First-principles data

Task: estimate the rev-vdW-DF2 result for the Al(CH3CH(CH2)CH3)3Cl adsorbate on the Al-terminated ZrAl3(110) surface (D0₂₃ structure) (remark: this method missed its lab check).
Answer: formation energy (against Al(s), CH4(g), HCl(g) and H2(g)) 4.93 eV

Q: What does HISS give for an O vacancy near the Al2O3/As-terminated GaAs(001) interface (2.2 Å into the amorphous Al2O3 from interface 1, the upper As-terminated (001) face of GaAs against Al2O3, at a site bonded to 4 Al, Fermi level at the VBM of GaAs, against O2 molecules) (remark: one site in one model; includes a wider rearrangement of the stack; not checked against measurements)?
A: The formation energy (charge +1) is 5.90 eV.